First-principles data

compound  case  theory  remark  result
gas-phase reaction W(CO)5(PF3) → W(CO)5 + PF3  -  a collision-limit estimate on CCSD(T)//PBE0-D3(BJ)  not checked against measurements  upper bound on log10(k∞/s⁻¹) at 200 °C -2.3; upper bound on log10(k∞/s⁻¹) at 300 °C 1.3; upper bound on log10(k∞/s⁻¹) at 400 °C 3.7
the gas-phase reaction Zr(iPr)4 → Zr(iPr)3 + iPr  -  a collision-limit estimate on r2SCAN-D4//PBE0-D3(BJ)  not checked against measurements  upper bound on log10(k∞/s⁻¹) at 200 °C -7.4; upper bound on log10(k∞/s⁻¹) at 300 °C -2.7; upper bound on log10(k∞/s⁻¹) at 400 °C 0.7
the gas-phase reaction CuCl(C2H4) → CuCl + C2H4  -  a collision-limit estimate on ωB97M(2)//PBE0-D3(BJ)  not checked against measurements  upper bound on log10(k∞/s⁻¹) at 200 °C -2.9; upper bound on log10(k∞/s⁻¹) at 300 °C 0.6; upper bound on log10(k∞/s⁻¹) at 400 °C 3.0
gas-phase reaction YCl3(CO) → YCl3 + CO  -  a collision-limit estimate on PBE0-D3(BJ)  not checked against measurements  upper bound on log10(k∞/s⁻¹) at 200 °C 10.1; upper bound on log10(k∞/s⁻¹) at 300 °C 11.2; upper bound on log10(k∞/s⁻¹) at 400 °C 12.0
gas-phase reaction Rh(MeCp)(C4H6) → Rh(C4H6) + MeCp  C4H6: butadiene  a collision-limit estimate on ωB97M(2)//PBE0-D3(BJ)  not checked against measurements; far from the other functionals  upper bound on log10(k∞/s⁻¹) at 200 °C -30.9; upper bound on log10(k∞/s⁻¹) at 300 °C -21.8; upper bound on log10(k∞/s⁻¹) at 400 °C -15.4
the gas-phase reaction SnH3(nPr) → SnH3 + nPr  -  a collision-limit estimate on ωB97M(2)//PBE0-D3(BJ)  not checked against measurements  upper bound on log10(k∞/s⁻¹) at 200 °C -11.8; upper bound on log10(k∞/s⁻¹) at 300 °C -6.4; upper bound on log10(k∞/s⁻¹) at 400 °C -2.7
gas-phase reaction SnMe2Cl2 → SnMeCl2 + Me  -  a collision-limit estimate on CCSD(T)//PBE0-D3(BJ)  not checked against measurements  upper bound on log10(k∞/s⁻¹) at 200 °C -13.2; upper bound on log10(k∞/s⁻¹) at 300 °C -7.7; upper bound on log10(k∞/s⁻¹) at 400 °C -3.8
gas-phase reaction PBr2 → PBr + Br  -  a collision-limit estimate on ωB97M(2)//PBE0-D3(BJ)  not checked against measurements  upper bound on log10(k∞/s⁻¹) at 200 °C -12.9; upper bound on log10(k∞/s⁻¹) at 300 °C -7.9; upper bound on log10(k∞/s⁻¹) at 400 °C -4.4
gas-phase reaction Zn(dmp)2 → Zn(dmp) + dmp  dmp: 3-dimethylaminopropyl  a collision-limit estimate on PBE0-D3(BJ)  not checked against measurements  upper bound on log10(k∞/s⁻¹) at 200 °C -12.1; upper bound on log10(k∞/s⁻¹) at 300 °C -6.1; upper bound on log10(k∞/s⁻¹) at 400 °C -1.9
the gas-phase reaction Zr(SH)4 → Zr(SH)3 + SH  -  a collision-limit estimate on r2SCAN-D4//PBE0-D3(BJ)  not checked against measurements  upper bound on log10(k∞/s⁻¹) at 200 °C -22.3; upper bound on log10(k∞/s⁻¹) at 300 °C -15.2; upper bound on log10(k∞/s⁻¹) at 400 °C -10.2
gas-phase reaction Ga(NCO)3 → Ga(NCO)2 + NCO  -  a collision-limit estimate on ωB97M-V//PBE0-D3(BJ)  not checked against measurements  upper bound on log10(k∞/s⁻¹) at 200 °C -26.1; upper bound on log10(k∞/s⁻¹) at 300 °C -18.2; upper bound on log10(k∞/s⁻¹) at 400 °C -12.7
gas-phase reaction PCl2(OtBu) → PCl2 + OtBu  -  a collision-limit estimate on PBE0-D3(BJ)  not checked against measurements  upper bound on log10(k∞/s⁻¹) at 200 °C -17.7; upper bound on log10(k∞/s⁻¹) at 300 °C -11.2; upper bound on log10(k∞/s⁻¹) at 400 °C -6.6
the gas-phase reaction MoCl4(NMe2) → MoCl4 + NMe2  -  a collision-limit estimate on ωB97M-V//PBE0-D3(BJ)  not checked against measurements; unsure, as CCSD(T) disagrees  upper bound on log10(k∞/s⁻¹) at 200 °C 1.1; upper bound on log10(k∞/s⁻¹) at 300 °C 4.1; upper bound on log10(k∞/s⁻¹) at 400 °C 6.2
gas-phase reaction AlHBr2 → AlBr2 + H  -  a collision-limit estimate on ωB97M-V//PBE0-D3(BJ)  not checked against measurements  upper bound on log10(k∞/s⁻¹) at 200 °C -21.8; upper bound on log10(k∞/s⁻¹) at 300 °C -15.1; upper bound on log10(k∞/s⁻¹) at 400 °C -10.4
the gas-phase reaction Cr(PF3)5 → Cr(PF3)4 + PF3  -  a collision-limit estimate on CCSD(T)//PBE0-D3(BJ)  not checked against measurements  upper bound on log10(k∞/s⁻¹) at 200 °C -0.7; upper bound on log10(k∞/s⁻¹) at 300 °C 2.6; upper bound on log10(k∞/s⁻¹) at 400 °C 5.0
gas-phase reaction Pb(NMe2)3 → Pb(NMe2)2 + NMe2  -  a collision-limit estimate on r2SCAN-D4//PBE0-D3(BJ)  not checked against measurements  upper bound on log10(k∞/s⁻¹) at 200 °C 10.9; upper bound on log10(k∞/s⁻¹) at 300 °C 12.3
gas-phase reaction GaH2(SiMe3) → GaH2 + SiMe3  -  a collision-limit estimate on r2SCAN-D4//PBE0-D3(BJ)  not checked against measurements  upper bound on log10(k∞/s⁻¹) at 200 °C -12.0; upper bound on log10(k∞/s⁻¹) at 300 °C -6.9; upper bound on log10(k∞/s⁻¹) at 400 °C -3.3
gas-phase reaction SiMe2(OH)2 → SiMe(OH)2 + Me  -  a collision-limit estimate on ωB97M-V//PBE0-D3(BJ)  not checked against measurements  upper bound on log10(k∞/s⁻¹) at 200 °C -25.8; upper bound on log10(k∞/s⁻¹) at 300 °C -18.0; upper bound on log10(k∞/s⁻¹) at 400 °C -12.5
gas-phase reaction ZrCl(NH2)3 → Zr(NH2)3 + Cl  -  a collision-limit estimate on ωB97M-V//PBE0-D3(BJ)  not checked against measurements  upper bound on log10(k∞/s⁻¹) at 200 °C -39.9; upper bound on log10(k∞/s⁻¹) at 300 °C -30.0; upper bound on log10(k∞/s⁻¹) at 400 °C -23.1
gas-phase reaction MoO2(Me-amd)2 → MoO(Me-amd)2 + O  Me-amd: N,N'-dimethylacetamidinato  a collision-limit estimate on r2SCAN-D4//PBE0-D3(BJ)  not checked against measurements  upper bound on log10(k∞/s⁻¹) at 200 °C -42.5; upper bound on log10(k∞/s⁻¹) at 300 °C -32.2; upper bound on log10(k∞/s⁻¹) at 400 °C -24.9
gas-phase reaction HfBr(NMe2)3 → HfBr(NMe2)2 + NMe2  -  a collision-limit estimate on CCSD(T)//PBE0-D3(BJ)  not checked against measurements  upper bound on log10(k∞/s⁻¹) at 200 °C -24.8; upper bound on log10(k∞/s⁻¹) at 300 °C -16.9; upper bound on log10(k∞/s⁻¹) at 400 °C -11.3
gas-phase reaction AlMeCl2(OMe2) → AlMeCl2 + Me2O  -  a collision-limit estimate on ωB97M-V//PBE0-D3(BJ)  not checked against measurements  upper bound on log10(k∞/s⁻¹) at 200 °C 5.2; upper bound on log10(k∞/s⁻¹) at 300 °C 7.4; upper bound on log10(k∞/s⁻¹) at 400 °C 8.9
gas-phase reaction Fe(PF3)5 → Fe(PF3)4 + PF3  -  a collision-limit estimate on PBE0-D3(BJ)  not checked against measurements  upper bound on log10(k∞/s⁻¹) at 200 °C 3.8; upper bound on log10(k∞/s⁻¹) at 300 °C 6.8; upper bound on log10(k∞/s⁻¹) at 400 °C 8.9
gas-phase reaction GaH → Ga + H  -  a collision-limit estimate on PBE0-D3(BJ)  not checked against measurements  upper bound on log10(k∞/s⁻¹) at 200 °C -14.0; upper bound on log10(k∞/s⁻¹) at 300 °C -8.9; upper bound on log10(k∞/s⁻¹) at 400 °C -5.3
the gas-phase reaction Ti(tBu)(NMe2)3 → Ti(NMe2)3 + tBu  -  a collision-limit estimate on CCSD(T)//PBE0-D3(BJ)  not checked against measurements  upper bound on log10(k∞/s⁻¹) at 200 °C -6.5; upper bound on log10(k∞/s⁻¹) at 300 °C -1.8; upper bound on log10(k∞/s⁻¹) at 400 °C 1.4
the gas-phase reaction Al(SMe)3 → Al(SMe)2 + SMe  -  a collision-limit estimate on PBE0-D3(BJ)  not checked against measurements  upper bound on log10(k∞/s⁻¹) at 200 °C -19.6; upper bound on log10(k∞/s⁻¹) at 300 °C -12.7; upper bound on log10(k∞/s⁻¹) at 400 °C -7.9
gas-phase reaction SiF2(OH)2 → SiF(OH)2 + F  -  a collision-limit estimate on ωB97M-V//PBE0-D3(BJ)  not checked against measurements  upper bound on log10(k∞/s⁻¹) at 200 °C -58.1; upper bound on log10(k∞/s⁻¹) at 300 °C -44.9; upper bound on log10(k∞/s⁻¹) at 400 °C -35.6
gas-phase reaction SiCl2(NH2)2 → SiCl(NH2)2 + Cl  -  a collision-limit estimate on ωB97M-V//PBE0-D3(BJ)  not checked against measurements  upper bound on log10(k∞/s⁻¹) at 200 °C -36.6; upper bound on log10(k∞/s⁻¹) at 300 °C -27.2; upper bound on log10(k∞/s⁻¹) at 400 °C -20.6
gas-phase reaction SiH3(OPh) → SiH3 + OPh  -  a collision-limit estimate on ωB97M(2)//PBE0-D3(BJ)  not checked against measurements  upper bound on log10(k∞/s⁻¹) at 200 °C -24.6; upper bound on log10(k∞/s⁻¹) at 300 °C -17.1; upper bound on log10(k∞/s⁻¹) at 400 °C -11.8
gas-phase reaction Si(NMe2)3(OiPr) → Si(NMe2)2(OiPr) + NMe2  -  a collision-limit estimate on r2SCAN-D4//PBE0-D3(BJ)  not checked against measurements  upper bound on log10(k∞/s⁻¹) at 200 °C -21.0; upper bound on log10(k∞/s⁻¹) at 300 °C -13.8; upper bound on log10(k∞/s⁻¹) at 400 °C -8.7
the gas-phase reaction Ti(C5Me5)(NEtMe)3 → Ti(C5Me5)(NEtMe)2 + NEtMe  -  a collision-limit estimate on PBE0-D3(BJ)  not checked against measurements  upper bound on log10(k∞/s⁻¹) at 200 °C -5.0; upper bound on log10(k∞/s⁻¹) at 300 °C -0.4; upper bound on log10(k∞/s⁻¹) at 400 °C 2.8
gas-phase reaction HfCl3(OCH2CF3) → HfCl3 + OCH2CF3  -  a collision-limit estimate on r2SCAN-D4//PBE0-D3(BJ)  not checked against measurements  upper bound on log10(k∞/s⁻¹) at 200 °C -35.1; upper bound on log10(k∞/s⁻¹) at 300 °C -25.6; upper bound on log10(k∞/s⁻¹) at 400 °C -18.9